Calculated properties

We ran PBEsol on a (1 0 0) slab of HfNiSi2 in Pmn2_1 (3.8 Å thick layer) and found that its density of states within about 0.2 eV of the Fermi level is 0.416 states/eV per atom.
When GeSi2O6 in C2/c is calculated with MACE-MPA-0 (machine-learned potential), the volume is 11.3 Å³ per atom.